DFT results

Crystal & Space group & Method & Mean nearest-neighbour (NN) distance of silver for a coordination number of 7 [angstrom] \\
\hline
silver gold indium antimonide (Ag$_2$AuIn$_2$Sb$_2$) & P-1 & DFT-r2SCAN & 2.894 \\